Simulation summary

rhombohedral Mn2CoCuSb2 [R3m, No. 160] / LDA / near-Fermi-level density of states (DOS, window half-width ≈ 0.2 eV) 0.290 states/eV per atom / near-EF spin polarization 96.43 % / maximum atom-resolved spin moment 3.574 μB
Ti2P2As3Cl3 [Cm] / rVV10 / near-Fermi-level density of states (DOS, window half-width ≈ 0.2 eV) 0.550 states/eV per atom